First-principles data

DFT-r2SCAN gives GaIn5S8 (I-4) ([110] axis strained uniaxially by +2%) a volume of 23.6 Å³ per atom. r2SCAN+D3(BJ) predicts that O (P42/mnm) has a net magnetic moment of 1.00 μB per atom. DFT-r2SCAN gives CdGePSb (I2_12_12_1) (in the unit cell of CdGePAs) a mean distance to the nearest neighbour of 2.408 Å and a mean distance from the Sb site to its 4 nearest neighbours of 2.607 Å. DFT-PBEsol gives Mg2SO (Cmmm) a volume of 17.3 Å³ per atom.